First-principles data

| Crystal | Symmetry | Method | Result |
|---|---|---|---|
| La2Mg3Ni2In | Cm, no. 8 | DFT (r2SCAN) | single-crystal elastic constant C11 107 GPa; single-crystal elastic constant C12 35.6 GPa; single-crystal elastic constant C13 37.6 GPa; single-crystal elastic constant C22 82.2 GPa; single-crystal elastic constant C23 53.2 GPa; single-crystal elastic constant C33 82.0 GPa |
| Sn2SiF8 | C2/m, no. 12 | r2SCAN+rVV10 | principal EFG component Vzz at the Sn site -23.8 ×10²¹ V/m²; tin electric field gradient (EFG) asymmetry parameter 0.22; principal EFG component Vzz at the Si site -0.86 ×10²¹ V/m²; silicon electric field gradient (EFG) asymmetry parameter 0.12 |
| Ta6Nb | R-3, no. 148 | DFT (r2SCAN) | principal EFG component Vzz at the Ta site 2.46 ×10²¹ V/m²; tantalum electric field gradient (EFG) asymmetry parameter 0.43; absolute value of eQV_zz/h at the tantalum nucleus 188 MHz; highest Ta NQR frequency 39.6 MHz; principal EFG component Vzz at the Nb site 1.51 ×10²¹ V/m²; niobium electric field gradient (EFG) asymmetry parameter 0.00 |
| CaPd6In | P-6m2, no. 187 | DFT (r2SCAN) | C_abs/V of a small sphere in water (400–700 nm) 21 μm²/μm³; C_abs/V of a small sphere in water (700–1350 nm) 5.4 μm²/μm³ |